DFT results

r2SCAN meta-GGA predicts that CrNa$_{2}$O$_{4}$ (#63) has an average Na Bader charge of 0.90 e, an average Cr Bader charge of 2.18 e and an average O Bader charge of -0.99 e.